When ordered In0.25Ga0.75S [P3m1, No. 156] (on the lattice of InGa3Se4) is calculated with DFT (LDA), the theoretical smallest direct gap is 0.482 eV.

We ran optB88-vdW on Fe2 Si1 [P6_3/mmc, No. 194] (at 1.5 GPa) and found that its net magnetization is 1.0 Bohr magnetons per atom.